monoclinic MoSeTe in #11
functional: PBE+D3(BJ)
density of states N(E) averaged over approximately EF ± 0.4 eV: 0.357 states/eV per atom

cubic Se in #221
functional: rev-vdW-DF2
density of states N(E) averaged over approximately EF ± 0.4 eV: 0.540 states/eV per atom

monoclinic PdPt3Ge2Si2 in #6, aluminum-for-silicon substitution (AlSi) (8-fold site), 1 in 8
functional: GGA-PBEsol
density of states N(E) averaged over approximately EF ± 0.4 eV: 0.254 states/eV per atom

VSiC2 in P3m1, neutral Si vacancy (site 1 of 2), 32-atom cell
functional: LAK
remark: doubtful: the average over energy may be far from the value at the Fermi level itself, and can even change the other way
density of states N(E) averaged over approximately EF ± 0.4 eV: 0.403 states/eV per atom